bcc iron, uniaxial strain ∥ [001]: +2.4%
functional: PBEsol
N(E) within ~0.2 eV of EF: 0.958 states/eV per atom
mean magnitude of the group velocity on the Fermi surface: 4.099 10⁵ m/s
spin polarisation near the Fermi level: 44.83 %
largest on-site spin moment: 2.096 μB
elastic strain energy: 4.132 meV atom⁻¹
lab value: unstrained Fe (Im-3m): ordered moment = 2.18 μB (for Fe, net of 3d and 4s parts, neutron diffraction)

N4 Ti3 Zr1 (space group R-3m), biaxially strained by +1.6% in the (0001) plane
functional: PBE
N(E) within ~0.2 eV of EF: 0.404 states/eV per atom

Te4 Ti1 W1, two-dimensional (2D) nanosheet
functional: LDA
N(E) within ~0.2 eV of EF: 0.818 states/eV per atom

Au1 Ga1 Li2 (space group F-43m)
functional: PBEsol
N(E) within ~0.2 eV of EF: 0.292 states/eV per atom
mean magnitude of the group velocity on the Fermi surface: 10.45 10⁵ m/s
directionally averaged bare plasma frequency: 7.750 eV
product of resistivity and electron mean free path, averaged over directions: 8.833 10⁻¹⁶ Ω m²

Ir2 Pd3 (space group Immm)
functional: PBE
N(E) within ~0.2 eV of EF: 1.336 states/eV per atom

Ir1 La1 Si3 (space group I4mm)
functional: LDA
N(E) within ~0.2 eV of EF: 0.324 states/eV per atom

Mo1 Ru1 Ta1 W1 (space group F-43m), biaxially strained by +3% in the (001) plane
functional: AM05
N(E) within ~0.2 eV of EF: 0.822 states/eV per atom
mean magnitude of the group velocity on the Fermi surface: 3.618 10⁵ m/s
elastic strain energy: 41.16 meV atom⁻¹
half-trace of the in-plane stress tensor (compression negative): 13.85 GPa

Sr2ZrRuO6 (space group I4/m), at 4.5 GPa
functional: PBE
N(E) within ~0.2 eV of EF: 0.244 states/eV per atom
spin polarisation near the Fermi level: -97.95 %
largest on-site spin moment: 1.454 μB

CoAuCu2Sn4 (space group P3m1), -1% uniaxial strain along [11-20]
functional: PBEsol
N(E) within ~0.2 eV of EF: 0.406 states/eV per atom
elastic strain energy: 0.420 meV atom⁻¹
σ_uniaxial (tensile > 0): -0.867 GPa

Ir1 Pt1 Re1 V1 (space group Pmm2), biaxially strained by -4.5% in the (001) plane
functional: LAK
N(E) within ~0.2 eV of EF: 0.549 states/eV per atom
mean magnitude of the group velocity on the Fermi surface: 4.620 10⁵ m/s

Au1 Pt1 (space group P4/mmm), biaxially strained by +1% in the (110) plane
functional: revPBE
N(E) within ~0.2 eV of EF: 0.803 states/eV per atom
mean magnitude of the group velocity on the Fermi surface: 4.860 10⁵ m/s
elastic strain energy: 0.772 meV atom⁻¹
half-trace of the in-plane stress tensor (compression negative): 0.860 GPa

Fe2CoCu (space group P2/m), +2.4% biaxial strain in the (001) plane
functional: LAK
N(E) within ~0.2 eV of EF: 0.638 states/eV per atom
mean magnitude of the group velocity on the Fermi surface: 3.799 10⁵ m/s
spin polarisation near the Fermi level: -62.52 %
largest on-site spin moment: 3.012 μB

Al2 Mo5 Ru1 (space group P-4m2), biaxially strained by +1.6% in the (110) plane
functional: PBEsol
remark: doubtful
N(E) within ~0.2 eV of EF: 0.611 states/eV per atom

C1 Nb2 Si1 (space group R-3m)
functional: LDA
N(E) within ~0.2 eV of EF: 0.636 states/eV per atom
mean magnitude of the group velocity on the Fermi surface: 4.436 10⁵ m/s

Co1 Ni2 W1 (space group F-43m), lattice parameters set to FeCoNi₂ values
functional: PBEsol
N(E) within ~0.2 eV of EF: 1.025 states/eV per atom
mean magnitude of the group velocity on the Fermi surface: 2.147 10⁵ m/s
largest on-site spin moment: 0.000 μB

As2 Ga3 N1 (space group P3m1)
functional: PBEsol
N(E) within ~0.2 eV of EF: 0.097 states/eV per atom
modulus of rigidity (Hill average): 38.33 GPa
polycrystalline Young's modulus (Hill): 99.64 GPa
c11: 127.7 GPa
c12: 63.41 GPa
c13: 47.03 GPa

Ag2 Cu1 Sn1 (space group P3m1)
functional: PBE
N(E) within ~0.2 eV of EF: 0.307 states/eV per atom
mean magnitude of the group velocity on the Fermi surface: 10.59 10⁵ m/s

Nb1 Ni1 Si1 (space group F-43m)
functional: revTPSS
N(E) within ~0.2 eV of EF: 0.872 states/eV per atom
mean magnitude of the group velocity on the Fermi surface: 3.281 10⁵ m/s

titanium (space group Fm-3m)
functional: PBEsol
N(E) within ~0.2 eV of EF: 1.654 states/eV per atom
mean magnitude of the group velocity on the Fermi surface: 3.579 10⁵ m/s
modulus of rigidity (Hill average): 35.38 GPa
polycrystalline Young's modulus (Hill): 96.42 GPa
c11: 139.0 GPa
c12: 105.9 GPa
lab value: Ti (P63/mmc): shear modulus = 43.8 GPa (293 K); Ti (hcp, P63/mmc): Young's modulus = 110 GPa

NbW3 (space group Cmmm)
functional: PBEsol+SOC
N(E) within ~0.2 eV of EF: 0.395 states/eV per atom

Mo1 W1 (space group R-3m)
functional: PBE
N(E) within ~0.2 eV of EF: 0.772 states/eV per atom

Al1 C2 Mn2 (space group Cmmm)
functional: r2SCAN
N(E) within ~0.2 eV of EF: 0.606 states/eV per atom
spin polarisation near the Fermi level: -2.57 %
largest on-site spin moment: 2.335 μB

hafnium disilicide (space group Fddd)
functional: PBEsol
N(E) within ~0.2 eV of EF: 0.299 states/eV per atom

Si4 Ti1 Zr1 (space group Amm2)
functional: r2SCAN
N(E) within ~0.2 eV of EF: 0.211 states/eV per atom

Cd1 Se2 Si1 (space group P-6m2)
functional: LDA
N(E) within ~0.2 eV of EF: 0.254 states/eV per atom

Fe1 In1 O3 (space group R-3c)
functional: LDA
N(E) within ~0.2 eV of EF: 0.584 states/eV per atom
spin polarisation near the Fermi level: -44.83 %
largest on-site spin moment: 1.870 μB

Ca2Pb3Sn3 (space group P-4m2), +0.75% biaxial strain in the (001) plane
functional: r²SCAN+rVV10
remark: doubtful
N(E) within ~0.2 eV of EF: 0.393 states/eV per atom

RuFe (space group R-3m)
functional: LDA
remark: not the ground state
N(E) within ~0.2 eV of EF: 1.535 states/eV per atom
mean magnitude of the group velocity on the Fermi surface: 3.503 10⁵ m/s
spin polarisation near the Fermi level: -6.67 %
largest on-site spin moment: 1.395 μB

GaBNAs (space group R3m), at 2 GPa
functional: LDA
N(E) within ~0.2 eV of EF: 0.136 states/eV per atom

Fe4Co3Pt (space group P4/mmm), on the lattice of Fe4Co3Ni
functional: PBEsol
N(E) within ~0.2 eV of EF: 0.978 states/eV per atom
spin polarisation near the Fermi level: -69.77 %
largest on-site spin moment: 2.790 μB

Ag2 B1 Cu1 N2 (space group I4/mmm)
functional: PBEsol
N(E) within ~0.2 eV of EF: 0.407 states/eV per atom

Hg2 Li1 Si2 (space group P4/mbm)
functional: PW91
N(E) within ~0.2 eV of EF: 0.400 states/eV per atom